Computed values

La2NCl3 in P42/mcm; DD-r2SCANH with spin-orbit coupling; calculated band gap E_g: 4.5 eV